Simulation summary

Task: estimate the binary-encounter-Bethe (BEB) theory on Hartree-Fock orbitals with an ωB97M-V threshold result for gaseous GeMe2F (name: fluorodimethylgermanium) (remark: not checked against measurements).
Answer: total ionisation cross section σ_ion for 10 eV electrons 0.255 Å², total ionisation cross section σ_ion for 12 eV electrons 0.545 Å², total ionisation cross section σ_ion for 15 eV electrons 1.15 Å², total ionisation cross section σ_ion for 20 eV electrons 3.14 Å², total ionisation cross section σ_ion for 30 eV electrons 6.30 Å² and total ionisation cross section σ_ion for 50 eV electrons 9.01 Å²